Calculated properties

We ran mBJ on a neutral Ta-on-Al antisite (site 1 of 2) in Al2TaNbO8 (space group C2) (24-atom cell) (remark: doubtful) and found that its total spin moment per cell is 2 Bohr magnetons and its maximum local spin moment is 0.922 Bohr magnetons.